Calculated properties

When SiGe3 (R3m) (+1.5% biaxial strain in the (0001) plane) is calculated with Tersoff (force field), the lowest zone-centre optic mode frequency (negative when imaginary) is 77.85 cm⁻¹.

We ran PET-OMat-S (machine-learned potential) on GaBP2 (P-4m2) and found that its lowest zone-centre optic mode frequency (negative when imaginary) is 171.7 cm⁻¹.

We ran DFT (PBEsol) on Pb2Sn2HgS5 (Cm, no. 8) (biaxial ε_∥ = -0.75%, (010) plane) and found that its lowest zone-centre optic mode frequency (negative when imaginary) is 28.32 cm⁻¹.

We ran HSE06+D3 on stibnite Sb2S3 (Pnma) (-1% uniaxial strain along [001]) and found that its lowest zone-centre optic mode frequency (negative when imaginary) is 18.73 cm⁻¹.

We ran DFT (PBEsol) on Cs2HgSiSe4 (I-42m) and found that its lowest zone-centre optic mode frequency (negative when imaginary) is 33.06 cm⁻¹, its one-third of the trace of the high-frequency dielectric tensor is 5.571 and its static refractive index n(0) averaged over directions is 2.360.

We ran MACE-MPA-0 (machine-learned potential) on Cd3Hg5S6Se2 (P3m1, no. 156) and found that its lowest zone-centre optic mode frequency (negative when imaginary) is 13.71 cm⁻¹.

We ran r2SCAN meta-GGA on K2CaSn2S4 (C2/m, no. 12) and found that its lowest zone-centre optic mode frequency (negative when imaginary) is 50.26 cm⁻¹.

When Sc2GeS (R-3m, no. 166) is calculated with DFT (PBEsol), the lowest zone-centre optic mode frequency (negative when imaginary) is 189.6 cm⁻¹, the phonon-induced electrical resistivity parallel to the basal plane at 300 K is 30.67 μΩ·cm, the 300 K lattice-scattering resistivity along c is 45.02 μΩ·cm, the dimensionless electron–phonon coupling λ_el-ph is 0.258 and the mean free path l_e of conduction electrons at 300 K is 8.581 nm.

We ran DFT (PBEsol) on Co5Ni (P4/mmm, no. 123) and found that its lowest zone-centre optic mode frequency (negative when imaginary) is 121.0 cm⁻¹.

We ran DFT (PBEsol) on Nb2CSi (P63/mmc, no. 194) and found that its lowest zone-centre optic mode frequency (negative when imaginary) is 111.7 cm⁻¹.

When A15 V3Si (Pm-3n) (+1.6% uniaxial strain along [111], other dimensions held) is calculated with HSE06 hybrid DFT, the lowest zone-centre optic mode frequency (negative when imaginary) is -285.3 cm⁻¹.

When CGe13 (I-4m2) is calculated with DFT (PBEsol), the lowest zone-centre optic mode frequency (negative when imaginary) is 47.83 cm⁻¹, the direction-averaged lattice contribution to the thermal conductivity at 300 K is 13.81 W/m-K, the lattice contribution to the thermal conductivity normal to the c axis at 300 K is 15.65 W/m-K and the isotopically pure lattice thermal conductivity κ_pure at 300 K, averaged over x, y and z is 14.80 W/m-K.

When NbCrN (P4/nmm) is calculated with HSE12s, the lowest zone-centre optic mode frequency (negative when imaginary) is 149.3 cm⁻¹.

We ran DFT (PBEsol) on BaPdAgZn (R3m, no. 160) and found that its lowest zone-centre optic mode frequency (negative when imaginary) is 56.57 cm⁻¹, its phonon-induced electrical resistivity parallel to the basal plane at 300 K is 13.14 μΩ·cm, its 300 K lattice-scattering resistivity along c is 42.20 μΩ·cm, its dimensionless electron–phonon coupling λ_el-ph is 0.282 and its mean free path l_e of conduction electrons at 300 K is 10.36 nm.

When SrAgSn3 (I4mm, no. 107) is calculated with DFT (PBEsol), the lowest zone-centre optic mode frequency (negative when imaginary) is 42.94 cm⁻¹, the phonon-induced electrical resistivity parallel to the basal plane at 300 K is 21.14 μΩ·cm, the 300 K lattice-scattering resistivity along c is 136.8 μΩ·cm, the dimensionless electron–phonon coupling λ_el-ph is 0.624 and the mean free path l_e of conduction electrons at 300 K is 7.135 nm.

When Sc2YAl2N5 (R3m, no. 160) (+3% biaxial (0001) strain at constant perpendicular cell length) is calculated with r2SCAN meta-GGA, the lowest zone-centre optic mode frequency (negative when imaginary) is 60.81 cm⁻¹.

When SnGe2SiO8 (Immm, no. 71) is calculated with r2SCAN meta-GGA (remark: doubtful: two programs disagree under PBEsol), the lowest zone-centre optic mode frequency (negative when imaginary) is 71.07 cm⁻¹.

When Ba2SrAs2 (P-3m1, no. 164) (biaxial ε_∥ = -1.5%, (0001) plane) is calculated with DFT-LDA, the lowest zone-centre optic mode frequency (negative when imaginary) is 69.16 cm⁻¹.

When RbNa2H3 (Immm, no. 71) (uniaxial strain ∥ [001]: +1.5%, transverse dimensions constant) is calculated with DFT-LDA, the lowest zone-centre optic mode frequency (negative when imaginary) is 76.62 cm⁻¹.

When ScRhNiZn (F-43m, no. 216) is calculated with HISS, the lowest zone-centre optic mode frequency (negative when imaginary) is 172.4 cm⁻¹.

When MgCd5S3Se3 (P3m1) is calculated with r2SCAN meta-GGA, the lowest zone-centre optic mode frequency (negative when imaginary) is 23.83 cm⁻¹.

When AuGeAs2 (C2/m, no. 12) (biaxial ε_∥ = +2%, (100) plane) is calculated with r2SCAN meta-GGA, the lowest zone-centre optic mode frequency (negative when imaginary) is 42.49 cm⁻¹.

When ZrSSe (P21/m, no. 11) (biaxial ε_∥ = -0.75%, (100) plane) is calculated with HSE06+D3, the lowest zone-centre optic mode frequency (negative when imaginary) is 67.26 cm⁻¹.

When La2Tl2SSe3 (P3m1, no. 156) is calculated with r2SCAN meta-GGA, the lowest zone-centre optic mode frequency (negative when imaginary) is 29.59 cm⁻¹, the one-third of the trace of the high-frequency dielectric tensor is 6.719, the static refractive index n(0) averaged over directions is 2.592 and the refractive index difference n_e − n_o is 0.045.